First-principles data

| Crystal | Functional | Remark | Result |
|---|---|---|---|
| InP(110)–Pd interface | r²SCAN | - | interfacial energy -1.95 J/m^2 |
| DyCl$_3$(021) (Cmcm)/CdTe(110) (F$\bar{4}$3m) | r2SCAN+rVV10 with HSE06 band edges | 4f levels left out | valence band offset (DyCl$_3$ relative to CdTe) -2.64 eV; conduction band offset (DyCl$_3$ relative to CdTe) 0.855 eV |